CaNdMgTaO₆ (Pc), (113̄)-oriented surface
functional: r2SCAN
specific surface energy: 1.47 J/m^2

Ag₂CdSiTeSe₃ (P1), (011)-oriented surface
functional: r2SCAN
specific surface energy: 0.27 J/m^2

RbK₂Ag₃P₂ (R3̄m), (0001)-oriented surface
functional: r²SCAN+rVV10
remark: may be polar
specific surface energy: 0.56 J/m^2

Cu₂TeS₂ (C2/m), (111)-oriented surface
functional: r²SCAN+rVV10
remark: perhaps lowered by a distortion
specific surface energy: 0.16 J/m^2

Sc₂SnTe (R3̄m), (101̄4)-oriented surface
functional: r2SCAN
specific surface energy: 0.58 J/m^2

VFe₃Si₂ (C2/m), (310)-oriented surface
functional: r2SCAN
specific surface energy: 2.24 J/m^2

YCu₄In (F4̄3m), (311)-oriented surface
functional: r2SCAN
specific surface energy: 1.53 J/m^2

VCrB4 (P6/mmm), (20-23) surface
functional: r2SCAN
specific surface energy: 2.62 J/m^2

Dy₂CdTe₄ (Fd3̄m), (210)-oriented surface
functional: r²SCAN+rVV10
specific surface energy: 0.65 J/m^2

Ga (Fm-3m), (331) surface
functional: PBEsol
specific surface energy: 0.60 J/m^2
lab value: Ga (Cmce): mean surface energy 0.767 J/m² (283 to 293 K)

Cd₂Si₂AsP₃ (C2), (001)-oriented surface
functional: r²SCAN+rVV10
remark: perhaps lowered by a distortion
specific surface energy: 0.98 J/m^2

Ca₃Ag₄Al₇ (C2/m), (203̄)-oriented surface
functional: r2SCAN
specific surface energy: 0.97 J/m^2

CaNi2Ge2 (I4/mmm), (001) surface, no spin
functional: r2SCAN
specific surface energy: 1.19 J/m^2

CuAl2-type Ta2Ni (I4/mcm), (312) surface, no spin
functional: r2SCAN
specific surface energy: 2.93 J/m^2

Ti₃ON (Imm2), (105)-oriented surface
functional: r2SCAN
specific surface energy: 1.82 J/m^2

barium superoxide (Ba(O₂)₂) (C2/c), (110)-oriented surface
functional: r2SCAN
specific surface energy: 0.23 J/m^2

Al₂(CN₂)₃ (R3̄c), (101̄1)-oriented surface
functional: r2SCAN
specific surface energy: 0.67 J/m^2

B2 PdAl (Pm-3m), (221) surface
functional: r2SCAN
specific surface energy: 1.57 J/m^2

Gd₃AlO₆ (P1̄), (1̄11)-oriented surface
functional: r2SCAN
specific surface energy: 0.88 J/m^2

Al₂SiTe (Pna2₁), (100)-oriented surface
functional: r2SCAN
specific surface energy: 0.65 J/m^2

Nb5Sb4 (I4/m), (120) surface
functional: PBEsol
specific surface energy: 1.11 J/m^2

LaHgSn2 (P4/mmm), (212) surface
functional: r2SCAN
specific surface energy: 0.69 J/m^2

In4Sb3Se (I-42m), (105) surface
functional: r²SCAN+rVV10
remark: perhaps lowered by a distortion
specific surface energy: 0.50 J/m^2

Nb₃W₂Mo₄ (P3̄m1), (101̄6)-oriented surface
functional: r2SCAN
specific surface energy: 3.20 J/m^2